Relaxed structures from a DFT study of these cases:
- H2O adsorbed on a full inhibitor layer of 3-hexyne (bound by hexyne + H* → C6H11*; 2.8 per nm²) on wurtzite CoO(0001) with 5.7 bridging OH per nm² (a model of cobalt's native oxide)
- the reaction C6H11O* + H2O → C6H12O + OH* at a full inhibitor layer of 3-hexyne (bound by hexyne + H* → C6H11*; 2.8 per nm²) on wurtzite CoO(0001) with 5.7 bridging OH per nm² (a model of cobalt's native oxide)
- the reaction C6H11* + H2O → C6H12O + H* at a full inhibitor layer of 3-hexyne (bound by hexyne + H* → C6H11*; 2.8 per nm²) on wurtzite CoO(0001) with 5.7 bridging OH per nm² (a model of cobalt's native oxide)

They can include metastable forms and reference structures, such as a clean host or a free molecule. Learned potentials proposed many of the starting structures, and made any amorphous part.

A slab (C24Co48H58O57), relaxed in r2SCAN+rVV10 with the first 40 atoms held:
187
Lattice="12.7368 0 0 -6.3684 11.0304 0 0 0 27.5" pbc="T T F"
H 1.754 0.906 6
H 8.122 0.905 6.001
H 0.161 3.662 6
H 6.529 3.664 6.001
H -1.429 6.42 6.001
H 4.937 6.42 6
H -3.023 9.176 6.001
H 3.343 9.177 6.001
O 1.616 0.841 6.953
O 7.983 0.842 6.953
O 4.662 0.851 7.036
O 11.029 0.853 7.035
O 0.023 3.599 6.952
O 3.07 3.609 7.035
O 6.391 3.6 6.953
O 9.437 3.61 7.036
O -1.568 6.356 6.953
O 1.477 6.366 7.035
O 4.799 6.357 6.953
O 7.845 6.368 7.035
O -3.161 9.113 6.953
O -0.115 9.124 7.035
O 3.206 9.114 6.953
O 6.253 9.125 7.036
Co -0.131 1.685 7.573
Co 6.237 1.686 7.574
Co -1.722 4.443 7.574
Co 4.645 4.444 7.574
Co -3.314 7.199 7.574
Co 3.053 7.201 7.574
Co -4.906 9.958 7.574
Co 1.461 9.959 7.574
Co 3.227 1.888 7.74
Co 9.595 1.89 7.74
Co 1.635 4.645 7.739
Co 8.002 4.647 7.74
Co 0.044 7.403 7.741
Co 6.411 7.405 7.739
Co -1.549 10.16 7.74
Co 4.818 10.162 7.739
O 6.285 1.827 9.542
O -0.101 1.875 9.53
O -1.649 4.604 9.54
O 4.807 4.586 9.491
O 3.158 7.317 9.528
O -3.199 7.354 9.528
O 1.552 10.055 9.513
O -4.838 10.178 9.496
O 3.207 1.796 9.681
O 9.459 1.885 9.677
O 1.586 4.567 9.695
O 7.94 4.649 9.708
O 0.023 7.302 9.71
O 6.404 7.415 9.692
O -1.542 10.125 9.696
O 4.75 10.144 9.691
Co 7.863 0.867 10.146
Co 4.782 6.418 10.12
Co -3.235 9.234 10.065
Co 1.514 0.979 10.16
Co 6.343 3.649 10.239
Co -0.075 3.698 10.238
Co 3.137 9.157 10.173
Co 11.06 0.978 10.309
Co 3.24 3.668 10.254
Co -1.636 6.425 10.252
Co 6.374 9.268 10.334
Co 9.526 3.723 10.366
Co 1.628 6.402 10.379
Co 7.981 6.495 10.39
Co 0.018 9.156 10.367
Co 4.77 0.919 10.451
O 7.873 0.655 12.05
O 4.902 6.273 12.025
O -3.332 9.281 11.969
O 1.469 1.034 12.079
O 3.184 9.069 12.11
O 3.377 3.644 12.161
O 6.413 3.554 12.182
O -0.064 3.726 12.199
O -1.642 6.391 12.204
O 10.906 1.002 12.276
O 9.493 3.721 12.342
O 0.019 9.063 12.332
O 6.364 9.341 12.305
O 1.731 6.332 12.383
O 7.949 6.551 12.39
O 4.737 0.873 12.458
Co -0.14 1.886 12.746
Co 1.688 4.417 12.837
Co 3.404 7.263 12.817
Co -3.143 7.525 12.802
Co 6.275 7.457 12.841
Co 4.641 10.146 12.809
Co -4.746 10.264 12.803
Co 6.441 1.723 12.893
Co 9.245 1.84 12.874
Co 4.91 4.569 12.883
Co 7.858 4.653 12.915
Co 0.043 7.18 12.903
Co -1.677 9.993 12.857
Co 1.65 9.973 12.883
Co 3.031 1.845 13.029
Co -1.637 4.606 12.962
O 4.815 7.711 14.137
O -2.216 8.627 14.125
O 2.057 3.103 14.239
O 7.851 1.961 14.262
O 2.364 0.178 14.386
O -0.038 1.153 14.636
H -1.517 8.163 14.616
H 2.415 8.619 14.607
H 0.849 0.694 14.702
H 0.029 4.282 14.732
H 4.758 8.52 14.665
H 7.779 2.798 14.752
O -0.374 6.794 14.824
O 4.319 10.413 14.792
H 11.974 0.533 14.894
H 1.437 2.786 14.903
H 5.133 3.554 14.878
O 7.503 4.625 14.862
C -0.997 4.525 15.02
H 3.046 5.159 14.968
C 2.081 9.604 14.964
C 5.127 4.639 15.059
H 0.016 9.137 15.093
H 10.852 2.587 15.217
C 6.4 5.162 15.311
C -1.169 5.884 15.297
C 3.136 10.439 15.35
H 4.251 1.561 15.351
C -3.389 10.966 15.578
C 3.866 5.192 15.694
H 7.415 6.974 15.734
H -3.917 8.936 15.694
C 0.777 9.583 15.729
C -1.681 3.461 15.844
H -3.211 5.825 15.938
H 4.008 6.249 15.917
H 0.438 10.607 15.9
C 3.961 0.743 16.01
H -2.475 7.413 15.989
H 6.661 10.018 16.087
H 9.702 1.339 16.218
H 10.074 3.815 16.174
C -2.293 6.362 16.192
C 6.641 6.355 16.201
H 5.75 6.967 16.314
C -3.926 9.804 16.358
C 9.381 0.342 16.517
H 6.491 1.576 16.549
H 0.07 2.508 16.703
H 3.23 3.388 16.725
H 8.347 0.42 16.837
C 3.388 4.447 16.939
H 1.208 7.79 16.859
C -5.341 10.014 16.895
C -0.831 3.023 17.04
C 0.823 8.797 17.037
H -3.244 9.586 17.184
C 4.681 0.658 17.328
H 2.439 4.864 17.289
C 5.827 1.663 17.414
H 5.449 2.686 17.419
H 4.944 10.91 17.41
H -5.427 10.957 17.443
H 7.991 5.207 17.466
H -0.176 8.697 17.468
H -1.293 10.678 17.484
H -0.515 3.883 17.632
C 7.126 5.864 17.57
H 7.114 9.204 17.571
H 11.362 2.34 17.695
C -1.989 6.205 17.689
C 3.888 10.863 17.67
H 4.111 4.527 17.754
H 1.462 9.283 17.778
H -0.961 6.495 17.915
H 3.649 9.827 17.919
H -2.137 5.183 18.035
H 6.34 5.306 18.081
H 3.991 0.836 18.162
H 7.411 6.707 18.202
H 6.42 1.518 18.32
H -2.653 6.85 18.267
H 10.096 0.44 18.562

A slab (C24Co48H58O57), relaxed in r2SCAN+rVV10 with the first 40 atoms held:
187
Lattice="12.7368 0 0 -6.3684 11.0304 0 0 0 27.5" pbc="T T F"
H 1.754 0.906 6
H 8.122 0.905 6.001
H 0.161 3.662 6
H 6.529 3.664 6.001
H -1.429 6.42 6.001
H 4.937 6.42 6
H -3.023 9.176 6.001
H 3.343 9.177 6.001
O 1.616 0.841 6.953
O 7.983 0.842 6.953
O 4.662 0.851 7.036
O 11.029 0.853 7.035
O 0.023 3.599 6.952
O 3.07 3.609 7.035
O 6.391 3.6 6.953
O 9.437 3.61 7.036
O -1.568 6.356 6.953
O 1.477 6.366 7.035
O 4.799 6.357 6.953
O 7.845 6.368 7.035
O -3.161 9.113 6.953
O -0.115 9.124 7.035
O 3.206 9.114 6.953
O 6.253 9.125 7.036
Co -0.131 1.685 7.573
Co 6.237 1.686 7.574
Co -1.722 4.443 7.574
Co 4.645 4.444 7.574
Co -3.314 7.199 7.574
Co 3.053 7.201 7.574
Co -4.906 9.958 7.574
Co 1.461 9.959 7.574
Co 3.227 1.888 7.74
Co 9.595 1.89 7.74
Co 1.635 4.645 7.739
Co 8.002 4.647 7.74
Co 0.044 7.403 7.741
Co 6.411 7.405 7.739
Co -1.549 10.16 7.74
Co 4.818 10.162 7.739
O 6.282 1.83 9.54
O -0.1 1.873 9.531
O -1.645 4.607 9.541
O 4.804 4.585 9.491
O 3.157 7.311 9.529
O -3.198 7.351 9.528
O 1.555 10.055 9.511
O -4.843 10.176 9.496
O 3.205 1.796 9.681
O 9.465 1.889 9.676
O 1.587 4.565 9.696
O 7.944 4.65 9.709
O 0.025 7.301 9.711
O 6.403 7.412 9.694
O -1.544 10.127 9.694
O 4.749 10.142 9.692
Co 7.865 0.872 10.132
Co 4.782 6.415 10.125
Co -3.237 9.232 10.056
Co 1.514 0.976 10.164
Co -0.074 3.695 10.239
Co 6.344 3.652 10.235
Co 3.138 9.152 10.17
Co 11.061 0.976 10.311
Co 3.24 3.666 10.26
Co -1.635 6.427 10.257
Co 6.371 9.265 10.336
Co 4.769 0.921 10.45
Co 9.532 3.727 10.37
Co 1.627 6.399 10.383
Co 7.982 6.495 10.394
Co 0.017 9.157 10.362
O 7.878 0.666 12.034
O 4.898 6.264 12.03
O -3.333 9.273 11.957
O 1.476 1.021 12.084
O 3.183 9.055 12.107
O 3.378 3.636 12.168
O 6.418 3.562 12.177
O -0.064 3.712 12.202
O -1.636 6.401 12.21
O 10.906 0.995 12.279
O 9.51 3.729 12.347
O 0.012 9.071 12.324
O 6.354 9.332 12.308
O 1.724 6.324 12.389
O 7.947 6.552 12.395
O 4.739 0.874 12.458
Co -0.136 1.872 12.747
Co 1.688 4.406 12.84
Co 3.399 7.252 12.824
Co -3.144 7.528 12.807
Co 4.634 10.139 12.812
Co -4.749 10.244 12.799
Co 6.441 1.729 12.88
Co 9.248 1.846 12.868
Co 4.912 4.561 12.893
Co 7.868 4.653 12.914
Co 0.048 7.194 12.911
Co 6.266 7.449 12.851
Co -1.687 9.996 12.853
Co 1.653 9.98 12.851
Co 3.036 1.834 13.038
Co -1.619 4.618 12.969
O 4.802 7.697 14.147
O -2.238 8.648 14.133
O 7.847 1.965 14.244
O 2.049 3.085 14.241
O 2.376 0.138 14.378
O -0.044 1.114 14.63
H -1.536 8.192 14.628
H 2.325 8.654 14.645
H 0.841 0.654 14.688
H 7.774 2.796 14.745
H 0.094 4.373 14.732
H 4.735 8.51 14.668
O -0.382 6.866 14.841
O 4.306 10.379 14.802
H 11.966 0.494 14.884
H 1.423 2.766 14.899
H 5.146 3.522 14.887
O 7.516 4.607 14.862
C 2.032 9.669 14.947
C -0.941 4.58 15.019
H 3.054 5.119 15.002
H -0.054 9.306 14.971
C 5.139 4.608 15.07
H 10.961 2.619 15.195
C 6.412 5.137 15.317
C -1.157 5.931 15.3
C 3.108 10.48 15.322
H 4.007 1.614 15.61
H -4.133 8.913 15.557
C 0.68 9.783 15.617
H 0.384 10.835 15.649
C -3.515 10.922 15.632
C 3.884 5.163 15.716
H 7.429 6.944 15.739
C -1.587 3.487 15.834
H 4.028 6.222 15.923
H -2.562 7.396 15.939
H -3.185 5.76 15.964
H 9.793 1.392 16.125
C 3.699 0.76 16.211
H 10.164 3.81 16.183
C 6.651 6.33 16.204
C -2.305 6.369 16.183
H 6.511 10.043 16.173
H 5.763 6.946 16.312
C -4.077 9.706 16.307
C 9.358 0.444 16.437
H 8.314 0.634 16.673
H 0.211 2.59 16.666
H 3.219 3.382 16.763
C -5.455 9.92 16.936
C -0.717 3.046 17.015
C 3.428 4.432 16.976
H 0.91 8.107 16.964
C 0.567 9.144 16.999
H -3.375 9.368 17.075
H 6.301 0.861 17.325
H -0.474 9.143 17.334
H 5.516 2.432 17.421
H 2.51 4.881 17.366
H 7.998 5.187 17.478
H 6.992 9.056 17.538
H 4.802 10.869 17.479
C 4.157 0.755 17.639
H -1.228 2.308 17.637
H -0.448 3.897 17.642
C 7.132 5.843 17.577
H -5.466 10.803 17.58
C -1.967 6.292 17.678
H 1.158 9.677 17.746
C 3.733 10.945 17.671
C 5.517 1.421 17.833
H 4.186 4.475 17.762
H -0.98 6.711 17.88
H 3.372 9.955 17.956
H -2.182 10.766 18.037
H -1.987 5.269 18.05
H 6.345 5.287 18.088
H 7.414 6.688 18.207
H 3.425 1.29 18.262
H -2.697 6.867 18.251
H 9.952 0.586 18.518
H 5.779 1.487 18.891

A slab (C24Co48H56O56), relaxed in r2SCAN+rVV10 with the first 40 atoms held:
184
Lattice="12.7368 0 0 -6.3684 11.0304 0 0 0 27.5" pbc="T T F"
H 1.754 0.906 6
H 8.122 0.905 6.001
H 0.161 3.662 6
H 6.529 3.664 6.001
H -1.429 6.42 6.001
H 4.937 6.42 6
H -3.023 9.176 6.001
H 3.343 9.177 6.001
O 1.616 0.841 6.953
O 7.983 0.842 6.953
O 4.662 0.851 7.036
O 11.029 0.853 7.035
O 0.023 3.599 6.952
O 3.07 3.609 7.035
O 6.391 3.6 6.953
O 9.437 3.61 7.036
O -1.568 6.356 6.953
O 1.477 6.366 7.035
O 4.799 6.357 6.953
O 7.845 6.368 7.035
O -3.161 9.113 6.953
O -0.115 9.124 7.035
O 3.206 9.114 6.953
O 6.253 9.125 7.036
Co -0.131 1.685 7.573
Co 6.237 1.686 7.574
Co -1.722 4.443 7.574
Co 4.645 4.444 7.574
Co -3.314 7.199 7.574
Co 3.053 7.201 7.574
Co -4.906 9.958 7.574
Co 1.461 9.959 7.574
Co 3.227 1.888 7.74
Co 9.595 1.89 7.74
Co 1.635 4.645 7.739
Co 8.002 4.647 7.74
Co 0.044 7.403 7.741
Co 6.411 7.405 7.739
Co -1.549 10.16 7.74
Co 4.818 10.162 7.739
O 6.338 1.812 9.536
O -0.096 1.887 9.516
O -1.673 4.636 9.524
O 4.788 4.563 9.501
O 3.154 7.338 9.534
O -3.216 7.356 9.525
O 1.552 10.046 9.521
O -4.847 10.155 9.488
O 3.232 1.798 9.68
O 9.512 1.877 9.697
O 1.622 4.588 9.696
O 7.941 4.651 9.704
O 0.028 7.316 9.717
O 6.387 7.411 9.693
O -1.535 10.106 9.691
O 4.751 10.17 9.709
Co 1.524 0.969 10.095
Co -0.076 3.73 10.142
Co 4.765 6.408 10.111
Co -3.235 9.232 10.064
Co 7.914 0.852 10.167
Co 6.35 3.641 10.213
Co -1.644 6.452 10.247
Co 3.142 9.174 10.212
Co 3.236 3.652 10.296
Co 6.364 9.264 10.347
Co 4.807 0.902 10.413
Co 11.107 0.991 10.384
Co 9.526 3.726 10.362
Co 1.629 6.423 10.394
Co 7.968 6.496 10.391
Co 0.021 9.163 10.406
O 1.458 0.978 11.994
O 4.865 6.232 12.015
O -3.347 9.286 11.956
O 7.985 0.633 12.075
O -0.089 3.785 12.076
O 6.42 3.547 12.154
O 3.308 3.6 12.241
O -1.658 6.443 12.195
O 3.196 9.091 12.15
O 9.493 3.741 12.34
O 6.351 9.301 12.322
O 4.818 0.879 12.397
O 11.059 1.066 12.387
O 1.706 6.358 12.415
O 7.934 6.538 12.39
O -0.009 9.106 12.378
Co 6.515 1.711 12.846
Co 0.009 1.962 12.763
Co 1.63 4.439 12.783
Co 3.408 7.268 12.827
Co 6.246 7.413 12.845
Co -3.176 7.551 12.808
Co 4.675 10.181 12.84
Co -4.777 10.261 12.795
Co 9.331 1.856 12.891
Co 4.904 4.523 12.862
Co -1.625 4.64 12.893
Co 7.845 4.647 12.924
Co 0.016 7.225 12.938
Co -1.726 10.016 12.921
Co 3.083 1.774 12.974
Co 1.647 9.959 12.977
O 1.447 2.763 14.005
O 2.644 0.194 14.172
O 7.887 2.006 14.231
O 4.815 7.604 14.176
O -2.344 8.668 14.185
H 7.787 2.836 14.726
H 0.146 4.458 14.68
H -1.665 8.188 14.69
H 4.765 8.444 14.66
H 2.466 8.508 14.67
H 5.162 3.345 14.808
H 2.928 4.601 14.85
O -0.548 6.857 14.818
O 4.35 10.285 14.783
C -0.915 4.543 14.92
O 7.419 4.653 14.872
H 1.512 2.641 14.957
C 5.052 4.422 14.996
C 2.115 9.485 15.035
H -1.204 2.434 15.067
H 4.764 1.176 15.222
C -1.283 5.856 15.199
C 6.266 5.047 15.328
H -3.242 6.7 15.31
C 3.18 10.358 15.333
C 3.043 0.021 15.45
H 0.02 9.165 15.475
C -1.469 3.338 15.636
C 3.718 4.859 15.571
H 3.698 5.949 15.633
H 0.322 0.266 15.681
H 10.173 3.36 15.652
H -4.471 9.305 15.674
C 4.154 0.609 15.927
H 7.026 6.945 15.907
C -2.538 6.18 15.971
C 0.957 9.356 16.004
H 10.15 1.178 16.092
H 8.436 0.881 16.298
H -3.031 5.257 16.271
C 6.355 6.182 16.315
C -4.255 10.205 16.262
C 9.419 0.421 16.362
H 5.385 6.646 16.478
H 1.185 7.259 16.491
H 0.81 10.3 16.53
C -5.553 10.943 16.59
H 6.56 1.446 16.826
H 3.283 3.151 16.847
C 3.318 4.243 16.911
H -1.836 8.025 16.878
H 0.175 3.209 17.045
C 1.201 8.223 17.004
C -0.918 3.205 17.056
H 6.477 10.289 17.103
H 1.014 0.774 17.233
H 2.332 4.604 17.218
C -2.259 7.067 17.183
H -3.761 9.877 17.179
C 4.679 0.499 17.332
H -1.242 2.282 17.539
H 7.898 5.191 17.488
H 2.174 8.33 17.489
H -1.299 10.519 17.517
C 5.789 1.512 17.599
H 5.405 2.532 17.574
C 6.923 5.654 17.639
H -1.24 4.049 17.672
H 4.028 4.509 17.698
H -3.185 7.265 17.723
H 0.433 8.199 17.78
H 4.268 10.42 17.847
C 3.326 10.968 17.789
H -1.556 6.589 17.869
H 3.875 0.643 18.062
H 6.262 4.905 18.079
H 2.532 10.321 18.159
H 7.034 6.469 18.356
H 9.763 0.794 18.462
H 6.263 1.347 18.569

A slab (C18Co48H46O56), relaxed in r2SCAN+rVV10 with the first 40 atoms held:
168
Lattice="12.7368 0 0 -6.3684 11.0304 0 0 0 27.5" pbc="T T F"
H 1.754 0.906 6
H 8.122 0.905 6.001
H 0.161 3.662 6
H 6.529 3.664 6.001
H -1.429 6.42 6.001
H 4.937 6.42 6
H -3.023 9.176 6.001
H 3.343 9.177 6.001
O 1.616 0.841 6.953
O 7.983 0.842 6.953
O 4.662 0.851 7.036
O 11.029 0.853 7.035
O 0.023 3.599 6.952
O 3.07 3.609 7.035
O 6.391 3.6 6.953
O 9.437 3.61 7.036
O -1.568 6.356 6.953
O 1.477 6.366 7.035
O 4.799 6.357 6.953
O 7.845 6.368 7.035
O -3.161 9.113 6.953
O -0.115 9.124 7.035
O 3.206 9.114 6.953
O 6.253 9.125 7.036
Co -0.131 1.685 7.573
Co 6.237 1.686 7.574
Co -1.722 4.443 7.574
Co 4.645 4.444 7.574
Co -3.314 7.199 7.574
Co 3.053 7.201 7.574
Co -4.906 9.958 7.574
Co 1.461 9.959 7.574
Co 3.227 1.888 7.74
Co 9.595 1.89 7.74
Co 1.635 4.645 7.739
Co 8.002 4.647 7.74
Co 0.044 7.403 7.741
Co 6.411 7.405 7.739
Co -1.549 10.16 7.74
Co 4.818 10.162 7.739
O 6.368 1.781 9.511
O -0.109 1.905 9.516
O -1.675 4.644 9.525
O 4.772 4.57 9.5
O 3.142 7.333 9.537
O -3.216 7.375 9.522
O 1.568 10.038 9.525
O -4.872 10.165 9.492
O 3.238 1.809 9.689
O 9.532 1.89 9.702
O 1.635 4.578 9.706
O 7.945 4.674 9.69
O 0.035 7.294 9.713
O 6.369 7.431 9.697
O -1.537 10.078 9.683
O 4.754 10.18 9.719
Co 1.51 0.987 10.078
Co 6.357 3.63 10.124
Co 4.758 6.416 10.12
Co -3.258 9.248 10.064
Co 7.946 0.846 10.166
Co -0.078 3.743 10.163
Co -1.648 6.46 10.245
Co 3.159 9.163 10.227
Co 3.244 3.66 10.337
Co 4.83 0.886 10.36
Co 11.115 0.998 10.415
Co 9.521 3.742 10.362
Co 1.63 6.409 10.419
Co 7.96 6.519 10.375
Co 0.031 9.14 10.383
Co 6.354 9.276 10.391
O 1.434 1.012 11.982
O 6.437 3.436 12.023
O 4.829 6.21 12.02
O -3.375 9.348 11.958
O 8.052 0.654 12.076
O -0.113 3.839 12.092
O -1.68 6.485 12.193
O 3.238 9.057 12.17
O 4.877 0.824 12.339
O 3.352 3.588 12.312
O 9.448 3.791 12.344
O 11.083 1.077 12.427
O 1.698 6.341 12.444
O 7.927 6.57 12.365
O 0.019 9.073 12.354
O 6.339 9.3 12.38
Co 3.149 1.696 12.783
Co 6.546 1.687 12.837
Co 0.023 2.019 12.825
Co 1.644 4.416 12.844
Co 4.99 4.471 12.839
Co -3.201 7.596 12.782
Co -4.796 10.301 12.833
Co 9.36 1.902 12.903
Co -1.661 4.682 12.892
Co 7.772 4.663 12.854
Co 3.402 7.238 12.883
Co 6.209 7.393 12.866
Co -1.684 9.98 12.858
Co 1.674 9.959 12.913
Co 4.662 10.191 12.914
Co 0.006 7.201 12.975
O 1.249 2.938 14.101
O 2.573 0.385 14.174
O 7.889 2.079 14.233
O -2.374 8.724 14.164
O 6.357 4.77 14.253
O 4.817 7.451 14.274
H 0.031 4.49 14.736
H -1.719 8.216 14.681
H 2.177 8.569 14.737
H 1.811 2.515 14.762
H 7.721 2.875 14.752
H 6.206 5.537 14.819
H 4.745 8.265 14.795
O 4.253 10.183 14.849
C -1.034 4.586 14.937
O -0.65 6.898 14.853
C 1.935 9.612 14.994
H 4.325 1.996 15.076
H -1.336 2.478 15.069
H -0.174 9.34 15.128
C -1.412 5.896 15.198
H -3.365 6.781 15.243
C 3.071 10.366 15.349
C 3.057 0.372 15.435
C -1.594 3.379 15.644
H 10.049 3.406 15.679
C 0.618 9.795 15.723
H -5.991 10.779 15.72
C 3.969 1.283 15.826
H -3.861 9.414 15.819
H 0.369 10.86 15.764
C -2.703 6.221 15.917
H 9.826 1.299 16.039
H 9.518 5.296 16.175
C -3.934 10.379 16.329
C 9.375 0.386 16.423
H 6.506 2.098 16.508
C -5.398 10.698 16.634
H 8.347 0.615 16.692
H 5.388 3.402 16.889
H -2.022 8.024 16.907
H 0.077 3.226 17.003
C -1.014 3.237 17.051
H 0.769 8.107 17.071
C 0.578 9.181 17.121
H 0.877 0.61 17.18
C 4.572 1.415 17.197
C 5.726 2.412 17.206
C -2.463 7.064 17.169
H 6.895 9.907 17.242
H -3.365 10.304 17.258
H 4.851 10.847 17.409
H 11.395 2.317 17.538
H 4.934 0.443 17.552
H -0.4 9.325 17.586
C 3.793 10.935 17.648
H -1.311 4.083 17.676
H -3.405 7.253 17.685
H 1.324 9.631 17.778
H 3.817 1.736 17.927
H -1.785 6.56 17.86
H 3.444 9.958 17.988
H 6.17 2.503 18.199
H 10.048 0.609 18.474

A slab (C24Co48H58O57), relaxed in r2SCAN+rVV10 with the first 40 atoms held:
187
Lattice="12.7368 0 0 -6.3684 11.0304 0 0 0 27.5" pbc="T T F"
H 1.754 0.906 6
H 8.122 0.905 6.001
H 0.161 3.662 6
H 6.529 3.664 6.001
H -1.429 6.42 6.001
H 4.937 6.42 6
H -3.023 9.176 6.001
H 3.343 9.177 6.001
O 1.616 0.841 6.953
O 7.983 0.842 6.953
O 4.662 0.851 7.036
O 11.029 0.853 7.035
O 0.023 3.599 6.952
O 3.07 3.609 7.035
O 6.391 3.6 6.953
O 9.437 3.61 7.036
O -1.568 6.356 6.953
O 1.477 6.366 7.035
O 4.799 6.357 6.953
O 7.845 6.368 7.035
O -3.161 9.113 6.953
O -0.115 9.124 7.035
O 3.206 9.114 6.953
O 6.253 9.125 7.036
Co -0.131 1.685 7.573
Co 6.237 1.686 7.574
Co -1.722 4.443 7.574
Co 4.645 4.444 7.574
Co -3.314 7.199 7.574
Co 3.053 7.201 7.574
Co -4.906 9.958 7.574
Co 1.461 9.959 7.574
Co 3.227 1.888 7.74
Co 9.595 1.89 7.74
Co 1.635 4.645 7.739
Co 8.002 4.647 7.74
Co 0.044 7.403 7.741
Co 6.411 7.405 7.739
Co -1.549 10.16 7.74
Co 4.818 10.162 7.739
O 6.336 1.805 9.54
O -0.108 1.902 9.51
O -1.674 4.638 9.521
O 4.804 4.557 9.51
O -3.217 7.347 9.526
O 3.162 7.345 9.537
O 1.548 10.068 9.528
O -4.847 10.152 9.488
O 3.194 1.822 9.667
O 9.482 1.862 9.697
O 1.629 4.593 9.696
O 7.922 4.641 9.707
O 0.028 7.308 9.715
O 6.382 7.405 9.693
O -1.545 10.084 9.682
O 4.743 10.167 9.702
Co 1.504 0.971 10.085
Co -0.074 3.741 10.141
Co 4.764 6.402 10.123
Co -3.242 9.22 10.072
Co 7.892 0.854 10.245
Co 3.131 9.184 10.219
Co 6.348 3.617 10.257
Co 3.243 3.665 10.307
Co 9.521 3.718 10.339
Co -1.644 6.449 10.253
Co 6.356 9.262 10.332
Co 4.772 0.902 10.353
Co 11.093 0.994 10.359
Co 1.636 6.427 10.39
Co 7.966 6.489 10.386
Co 0.023 9.159 10.39
O 1.438 0.976 11.984
O 4.871 6.232 12.035
O -3.35 9.278 11.968
O -0.073 3.811 12.074
O 7.933 0.663 12.165
O 6.447 3.503 12.209
O -1.658 6.442 12.203
O 3.181 9.12 12.16
O 4.702 0.874 12.299
O 11.065 1.079 12.348
O 3.326 3.621 12.255
O 9.509 3.746 12.309
O 6.328 9.308 12.305
O 1.726 6.367 12.411
O 7.947 6.55 12.383
O 0.002 9.089 12.36
Co -0.001 1.981 12.744
Co 1.647 4.455 12.786
Co 3.416 7.295 12.814
Co 6.262 7.424 12.831
Co -3.161 7.556 12.834
Co 4.665 10.205 12.845
Co -4.797 10.256 12.762
Co 3.052 1.779 12.948
Co 9.342 1.866 12.891
Co 4.94 4.519 12.88
Co -1.624 4.637 12.898
Co 7.874 4.649 12.895
Co 0.025 7.215 12.927
Co -1.703 10.01 12.885
Co 6.396 1.674 12.956
Co 1.622 9.955 13.027
O 1.446 2.766 13.995
O 2.562 0.191 14.197
O 4.831 7.665 14.162
O -2.282 8.683 14.196
O 8.04 2.092 14.325
H 0.142 4.405 14.641
H 2.635 8.534 14.615
O 6.066 0.453 14.693
H -1.597 8.196 14.685
H 4.804 8.479 14.683
H 8 2.956 14.763
H 5.37 3.366 14.849
O -0.509 6.815 14.807
O 4.284 10.523 14.756
H 1.503 2.597 14.941
C -0.906 4.505 14.924
O 7.541 4.797 14.855
H -1.301 2.401 15.026
C 5.193 4.438 15.02
H 6.851 0.884 15.098
H 3.083 4.226 15.095
C 2.192 9.422 15.082
C -1.238 5.825 15.222
H 5.289 0.521 15.289
C 6.378 5.136 15.317
H -4.41 9.118 15.311
H 3.636 5.854 15.399
C 3.155 10.403 15.375
C 2.759 0.027 15.504
H -3.137 6.768 15.475
C -1.449 3.298 15.646
C 3.849 4.804 15.624
H 0.18 8.866 15.648
H 3.79 1.839 15.716
H 10.204 3.38 15.775
H 7.034 7.088 15.826
H 6.442 10.717 15.913
C -2.432 6.178 16.071
C 1.15 9.041 16.114
C -4.301 9.864 16.102
C 3.458 0.935 16.232
H 9.831 1.277 16.218
H 1.607 6.927 16.187
C 6.407 6.305 16.266
H -2.956 5.269 16.358
H 5.41 6.719 16.407
C 9.333 0.355 16.506
H 8.279 0.591 16.653
C -5.667 10.243 16.672
H 0.999 9.858 16.821
H 0.315 2.983 16.878
C 1.574 7.78 16.868
H -3.677 9.407 16.873
C -0.769 3.069 16.998
H -1.552 7.925 17.02
H 6.54 9.355 17.027
C 3.665 4.569 17.126
C -2.027 6.984 17.305
H 2.569 7.899 17.307
H 3.993 3.569 17.413
H 2.613 4.673 17.404
H -1.121 2.155 17.48
H 8.016 5.478 17.47
H -5.565 10.938 17.509
H 5.64 1.896 17.6
C 7.008 5.867 17.607
H 5.759 0.134 17.665
C 3.72 0.873 17.708
H -0.956 3.91 17.671
H 4.232 5.288 17.719
H 0.873 7.534 17.669
H 4.611 10.596 17.68
C 3.558 10.846 17.81
H -1.322 6.427 17.926
H -2.905 7.214 17.91
C 5.207 0.996 18.049
H 6.407 5.085 18.073
H 3.035 9.952 18.149
H -3.035 10.968 18.119
H 3.174 1.673 18.225
H 7.057 6.713 18.296
H 9.851 0.568 18.598
H 5.372 1.05 19.127
